{"formula": "an O vacancy with added N near the interface of amorphous SiO2 on amorphous InGaZnO4 (model 2)", "case": "2.3 Å into the amorphous InGaZnO4 from interface 1", "xc": "HISS", "remark": "one site in one model; shallow levels aren't counted; includes a wider rearrangement of the stack", "stable charge state at the a-InGaZnO4 VBM [e]": 3, "most stable charge state when E_F lies at the CBM of a-InGaZnO4 [e]": -1}